DFT results

| Compound | Space group | Method | Remark | Energy of mixing from TlGaSe2 and TlAlSe2 in the I4/mcm structure [meV/atom] |
|---|---|---|---|---|
| Al1 Ga1 Se4 Tl2 | I-42m | MACE-MPA-0 (machine-learned potential) | doubtful: the cell and its end members may not have kept one structure | 2.310 |